{"formula": "In2GaAl3As6", "sg": "P-4m2", "case": "with the lattice vectors of In2GaAl3Sb6", "xc": "AK13", "computed band gap [eV]": 0.27}
{"formula": "TiW3CN3", "sg": "P-6m2", "xc": "PET-OMAD-S (machine-learned potential)", "incompressibility [GPa]": 347}
{"formula": "La4Sc", "sg": "R-3m", "case": "at 2 GPa", "xc": "DFT-PBEsol", "remark": "without LO-TO splitting", "highest phonon wavenumber at q = 0 (without LO–TO splitting) [cm^-1]": 156}
{"formula": "Zn2SnSiO6", "sg": "R3", "xc": "SevenNet-l3i5+D3(BJ) (machine-learned potential)", "lowest Γ-point phonon frequency excluding acoustic modes (imaginary reported as negative) [cm^-1]": 110.2}
{"formula": "Bi2S2Te", "sg": "Cm", "xc": "rVV10", "lattice parameter a [Å]": 7.292, "unit-cell edge length b [Å]": 4.211, "lattice constant c [Å]": 9.931, "density ρ [g/cm³]": 6.846, "⟨d_NN⟩ [Å]": 2.946, "Bi–neighbour distance averaged over the 6 closest atoms [Å]": 2.987}
{"formula": "Cu4SnSiS6", "sg": "Cm", "case": "-1.2% biaxial strain parallel to (001)", "xc": "DFT-HSE06", "lattice parameter a [Å]": 6.457, "unit-cell edge length b [Å]": 11.14, "lattice constant c [Å]": 6.272, "density ρ [g/cm³]": 4.366, "⟨d_NN⟩ [Å]": 2.232, "d_min(Sn–first shell) [Å]": 2.350}
{"formula": "Cd2Hg2ZnSe5", "sg": "R3m", "case": "(10-10) in-plane biaxial strain of +2.4%, no out-of-plane cell relaxation", "xc": "DFT-PBEsol", "remark": "without LO-TO splitting", "highest phonon wavenumber at q = 0 (without LO–TO splitting) [cm^-1]": 200}
{"formula": "ErSc3In2N6", "sg": "P3m1", "xc": "DFT-HSE06", "magnetic moment [μ_B/atom]": 0.25}